* Sn2FeBa3O9 (P-3m1, trigonal), uniaxial strain ∥ [11-20]: +1.6%: PBEsol+DMFT maximum dynamically screened moment of a d shell in the paramagnetic state 3.909 Bohr magnetons, highest instantaneous on-site magnetic moment of the d electrons 4.047 Bohr magnetons
* CoPt3Fe4 (C2/m): HSEsol mean density of states in a window of roughly ±0.2 eV centred on E_F 0.460 states/eV per atom, spin polarization P close to the Fermi level -47.56 %, largest atomic spin magnetic moment 3.382 Bohr magnetons
* C9H10N2 (P21): rVV10 formation energy from the elements -0.09 eV/atom
* CTe2 (P4_12_12, tetragonal), at p = 2 GPa: mTASK computed bandgap energy 0.20 eV
* Sn3Ca2O8 (C2/m, monoclinic): r²SCAN cell length a 11.39 Å, cell length b 6.364 Å, cell parameter along the c axis 5.347 Å, D_calc 5.166 g/cm^3, mean nearest-neighbor separation 2.103 Å, interaxial angle β in the conventional cell 110.6 °
* PtSnHfSe6 (R3, rhombohedral), at p = 1 GPa: HSE12 computed E_g (direct) 2.095 eV
* TaLiTe2 (P6_3/mmc, hexagonal): GGA-PBEsol formation energy from the elements -0.57 eV/atom
* HfZrIr2Co2Cd2 (P-4m2): r²SCAN mean density of states in a window of roughly ±0.2 eV centred on E_F 0.319 states/eV per atom, modulus of rigidity (Hill average) 70.32 GPa, E_VRH 187.4 GPa, elastic constant C11 298.6 GPa, elastic constant C12 100.5 GPa, elastic constant C13 158.2 GPa
* vacancy-ordered double perovskite Cs2TeCl6 (Fm-3m): r²SCAN (remark: doubtful: two programs disagree under PBEsol) polycrystalline longitudinal sound velocity 2.501 km s⁻¹
* InBiSb2S3Te3 (Cm), Cm order with 67% unlike pairs: SevenNet-0+D3(BJ) (machine-learned potential) ΔE vs. Pm order -0.505 meV per atom
* GaCuSe2 (P4_2/m, tetragonal): GGA-PBEsol hole effective mass (harmonic mean over directions) 0.816 mₑ, median optical transition energy E_med 5.034 eV [expt.: GaCuSe2 (I-42d): hole mass = 1.2 m_e]
* PbCdAg2SSe3 (Amm2, orthorhombic): MACE-MPA-0 (machine-learned potential) average volume per atom 28.8 Å3/atom
* TeSe (P1, triclinic), uniaxial strain ∥ [100]: +1%: rev-vdW-DF2 (remark: doubtful: it relaxed to a cell whose proportions differ from the given one's by over 8%) E_strain 0.200 meV per atom, uniaxial stress (+ tensile, − compressive) 0.254 GPa
* MoTa3Se8 (Imm2, orthorhombic), uniaxial strain ∥ [100]: +1%: r2SCAN+D3(BJ) mean density of states in a window of roughly ±0.4 eV centred on E_F 0.559 states/eV per atom, E_strain 0.969 meV per atom, uniaxial stress (+ tensile, − compressive) 1.481 GPa
* MgBr2 (Fm-3m, cubic): GAM average volume per atom 27.9 Å3/atom
* Li8Se3SO16 (P2): evGW0@PBEsol computed bandgap energy 7.63 eV
* ordered Mg0.5Zn0.5PbTe2 (I-4, tetragonal): HSE average volume per atom 38.8 Å3/atom
* MoSrS4 (I4_1/amd, tetragonal): vdW-DF-cx hole effective mass (harmonic mean over directions) 2.066 mₑ
* C14H16N2S6 (P-1, triclinic), at p = 4 GPa: PET-OMat-S+D3(BJ) (machine-learned potential) average volume per atom 9.1 Å3/atom
* SnCoFeCuGe (Pmma, orthorhombic), 90° magnetic spiral: HSE net magnetization 0.00 μ_B/atom
* InCs3F6 (I4/mmm, tetragonal): HLE17 hole effective mass (harmonic mean over directions) 2.320 mₑ, median optical transition energy E_med 15.18 eV
* AuCuF6 (R-3): r²SCAN (remark: doubtful: the gap is so narrow that the bands may be crossed or inverted) computed bandgap energy 0.12 eV
* ordered FeSn1.25Si0.75 (C2, monoclinic): GGA-PBEsol formation energy from the elements 0.00 eV/atom
* CdZn2Se3 (Cmc2_1, orthorhombic): LAK average electron effective mass 0.14 mₑ
* In4Fe3Mn (P4/mmm, tetragonal): GGA-PBEsol average volume per atom 15.8 Å3/atom
* RhZrLiGe (F-43m, cubic): LDA (remark: without LO-TO splitting) highest-frequency Γ mode without LO–TO splitting 407 cm-1
* WCu2MgN4 (I-42m, tetragonal), uniaxial strain ∥ [100]: +1.5%: r²SCAN cell parameter along the c axis 8.854 Å, D_calc 6.761 g/cm^3, mean nearest-neighbor separation 1.933 Å, min. N–1NN distance 1.880 Å, longest N–neighbour distance in the first coordination sphere 2.070 Å, mean transverse strain ε_trans -0.628 %
* Sb4MnSe8 (R-3m, rhombohedral): vdW-DF-cx (remark: doubtful: it includes the strain energy of another functional's geometry) formation energy from the elements -0.22 eV/atom
* CdAlAsTe (R3m): r²SCAN formation energy from the elements -0.47 eV/atom
* LuN2 (Fm-3m, cubic): GGA-PBEsol mean density of states in a window of roughly ±0.2 eV centred on E_F 1.267 states/eV per atom, mean Fermi speed 3.467 10⁵ m/s
* Co3Ir4V (I4/mmm, tetragonal): BLYP net magnetization 0.33 μ_B/atom
* ordered MgSb0.5As1.5 (Cmc2_1, orthorhombic): HSE computed E_g (direct) 1.335 eV